First-principles data

Calculations on the reaction O-H* + RuCp2 → O-Ru(C5H5)* + CpH (RuCp2 = bis(cyclopentadienyl)ruthenium) on hydroxylated α-cristobalite SiO2(101) (4.9 single silanols/nm²) (1.63 nm² cell, gas at 10 Pa) with transition-state theory on ωB97M-V//r²SCAN+rVV10 (remark: r2SCAN+rVV10 missed its lab check on sticking probabilities; the product can fall back, so it assumes a further step that takes 1 s) yield a log10 of the net rate per site in s⁻¹ at 150 °C, ignoring competing reactions of -21.1, a log10 of the net rate per site in s⁻¹ at 250 °C, ignoring competing reactions of -16.1, a log10 of the net rate per site in s⁻¹ at 350 °C, ignoring competing reactions of -12.7 and a log10 of the net rate per site in s⁻¹ at 450 °C, ignoring competing reactions of -10.3. Calculations on the reaction [C2H3O2]* + HfI4 → I* + [C2H3O2]HfI3* at a full inhibitor layer of acetic acid (bound by AcOH → C2H3O2* + ½ H2; 6.7 per nm²) on bare Cu(111) (1.48 nm² cell, gas at 10 Pa) with transition-state theory on rev-vdW-DF2//r²SCAN+rVV10 (remark: not checked against measurements; a product has no bond to the surface, and might desorb; from a constrained structure, not a true saddle; the top may be a constrained point on the way into the layer; with estimated vibrations) yield a log10 of the net rate per site in s⁻¹ at 150 °C, ignoring competing reactions of -2.0, a log10 of the net rate per site in s⁻¹ at 250 °C, ignoring competing reactions of -1.9 and a log10 of the net rate per site in s⁻¹ at 350 °C, ignoring competing reactions of -2.0. With transition-state theory on rev-vdW-DF2//r²SCAN+rVV10, we obtain for the reaction O-H* + ZnEt2 → O-ZnEt* + C2H6 (ZnEt2 = diethylzinc) on non-crystalline HfO2 with 6.7 surface OH groups per square nanometer (1.19 nm² cell, gas at 10 Pa) (remark: this method missed its lab check on sticking probabilities; one patch of a glass that a learned potential made) a log10 of the net rate per site in s⁻¹ at 150 °C, ignoring competing reactions of 1.4, a log10 of the net rate per site in s⁻¹ at 250 °C, ignoring competing reactions of 0.9, a log10 of the net rate per site in s⁻¹ at 350 °C, ignoring competing reactions of 0.6 and a log10 of the net rate per site in s⁻¹ at 450 °C, ignoring competing reactions of 0.4. With transition-state theory on HSE06-D3(BJ)//r²SCAN+rVV10, we obtain for the reaction RuCp2 → Ru(C5H5)* + C5H5* (RuCp2 = bis(cyclopentadienyl)ruthenium) on adsorbate-free amorphous Al2O3 (1.11 nm² cell, gas at 10 Pa) (remark: r2SCAN+rVV10 missed its lab check on sticking probabilities; a lower path may exist; includes a rearrangement of the surface; one patch of a glass that a learned potential made; the product can fall back, so it assumes a further step that takes 1 s) a log10 of the net rate per site in s⁻¹ at 150 °C, ignoring competing reactions of -17.3, a log10 of the net rate per site in s⁻¹ at 250 °C, ignoring competing reactions of -15.3, a log10 of the net rate per site in s⁻¹ at 350 °C, ignoring competing reactions of -14.8 and a log10 of the net rate per site in s⁻¹ at 450 °C, ignoring competing reactions of -14.5. Calculations on the reaction [C6H5N]H* + HfCp(OMe)3 → [C6H5N]Hf(C5H5)(OMe)2* + MeOH (HfCp(OMe)3 = (cyclopentadienyl)trimethoxohafnium) at a full inhibitor layer of aniline (bound by aniline → C6H6N* + ½ H2; 2.7 per nm²) on clean W(110) (1.48 nm² cell, gas at 10 Pa) with transition-state theory on r²SCAN+rVV10 (remark: not checked against measurements; with estimated vibrations) yield a log10 of the net rate per site in s⁻¹ at 150 °C, ignoring competing reactions of -5.6, a log10 of the net rate per site in s⁻¹ at 250 °C, ignoring competing reactions of -5.9 and a log10 of the net rate per site in s⁻¹ at 350 °C, ignoring competing reactions of -6.2. Calculations on the reaction Mo(CO)6 → Mo(CO)5* + CO* at a full inhibitor layer of trimethoxy(propyl)silane (bound by Si(nPr)(OMe)3 → SiC5H13O2* + CH3O*; 1.7 per nm²) on clean (100) surface of TiN (1.78 nm² cell, gas at 10 Pa) with transition-state theory on rev-vdW-DF2//r²SCAN+rVV10 (remark: not checked against measurements; an unconfirmed saddle; the product can fall back, so it assumes a further step that takes 1 s; with estimated vibrations) yield a log10 of the net rate per site in s⁻¹ at 150 °C, ignoring competing reactions of -13.9, a log10 of the net rate per site in s⁻¹ at 250 °C, ignoring competing reactions of -14.3 and a log10 of the net rate per site in s⁻¹ at 350 °C, ignoring competing reactions of -14.5. With transition-state theory on r²SCAN+rVV10, we obtain for the reaction SiH(NMe2)3 → Si(NMe2)3* + H* (SiH(NMe2)3 = tris(dimethylamino)silane) at a full inhibitor layer of butanethiol (bound by BuSH → C4H9S* + ½ H2; 5.7 per nm²) on clean Ru(0001) (1.57 nm² cell, gas at 10 Pa) (remark: not checked against measurements; from a constrained structure, not a true saddle; the final products' energy is unknown; the inhibitors move aside, over an unknown barrier; with estimated vibrations) a log10 of the net rate per site in s⁻¹ at 150 °C, ignoring competing reactions of -67.1, a log10 of the net rate per site in s⁻¹ at 250 °C, ignoring competing reactions of -55.0 and a log10 of the net rate per site in s⁻¹ at 350 °C, ignoring competing reactions of -46.8. Calculations on the reaction O-H* + Ru(chd)(CO)3 → O-Ru(CO)3(chd·H)* (Ru(chd)(CO)3 = tricarbonyl(1,3-cyclohexadiene)ruthenium) on amorphous-like RuO2 layer on Ru(0001) with 3.8 surface OH per nm² (modelling Ru's native oxide) (1.57 nm² cell, gas at 10 Pa) with transition-state theory on rev-vdW-DF2//r²SCAN+rVV10 (remark: this method missed its lab check on sticking probabilities; a lower, reacted state exists; its electronic state is in doubt; one patch of a glass that a learned potential made; other bonds change too; the product can fall back, so it assumes a further step that takes 1 s; with estimated vibrations) yield a log10 of the net rate per site in s⁻¹ at 150 °C, ignoring competing reactions of -10.5, a log10 of the net rate per site in s⁻¹ at 250 °C, ignoring competing reactions of -11.5, a log10 of the net rate per site in s⁻¹ at 350 °C, ignoring competing reactions of -12.2 and a log10 of the net rate per site in s⁻¹ at 450 °C, ignoring competing reactions of -12.7. Calculations on the reaction O-H* + Ru(EtCp)2 → O-Ru(EtCp)* + EtCpH (Ru(EtCp)2 = bis(ethylcyclopentadienyl)ruthenium) at a full inhibitor layer of (dimethylamino)trimethylsilane (bound by SiMe3(NMe2) + H* → SiC3H9* + C2H7N; 2.8 per nm²) on native oxide of Co metal (wurtzite CoO(0001) model, 5.7 bridging OH groups per nm²) (1.40 nm² cell, gas at 10 Pa) with transition-state theory on r²SCAN+rVV10 (remark: not checked against measurements; from a constrained structure, not a true saddle; the final products' energy is unknown; with estimated vibrations) yield a log10 of the net rate per site in s⁻¹ at 150 °C, ignoring competing reactions of -60.2, a log10 of the net rate per site in s⁻¹ at 250 °C, ignoring competing reactions of -48.9 and a log10 of the net rate per site in s⁻¹ at 350 °C, ignoring competing reactions of -41.2. Calculations on the reaction MoCl5 → MoCl4* + Cl* at a full inhibitor layer of FC6H4NH2 (bound by FC6H4NH2 → C6H5NF* + ½ H2; 2.6 per nm²), less one molecule per cell, on clean Mo(110) (1.54 nm² cell, gas at 10 Pa) with transition-state theory on r²SCAN+rVV10 (remark: not checked against measurements; its electronic state is in doubt; the product can fall back, so it assumes a further step that takes 1 s; with estimated vibrations) yield a log10 of the net rate per site in s⁻¹ at 250 °C, ignoring competing reactions of -0.1, a log10 of the net rate per site in s⁻¹ at 400 °C, ignoring competing reactions of -0.1 and a log10 of the net rate per site in s⁻¹ at 550 °C, ignoring competing reactions of -0.1. Calculations on the reaction MoH(MeCp)(CO)(NO)* + H2 → MoH2(CO)(NO)* + MeCpH on Si(100)-(2×1), with one H on each dimer atom, carrying the product of Mo(MeCp)(CO)2(NO) → Mo(MeCp)(CO)(NO)* + CO (1.18 nm² cell, gas at 10 Pa) with transition-state theory on optB88-vdW//r²SCAN+rVV10 (remark: not checked against measurements; a lower path may exist; other bonds change too; the product can fall back, so it assumes a further step that takes 1 s) yield a log10 of the net rate per site in s⁻¹ at 150 °C, ignoring competing reactions of -26.9, a log10 of the net rate per site in s⁻¹ at 250 °C, ignoring competing reactions of -22.5, a log10 of the net rate per site in s⁻¹ at 350 °C, ignoring competing reactions of -17.8 and a log10 of the net rate per site in s⁻¹ at 450 °C, ignoring competing reactions of -14.3.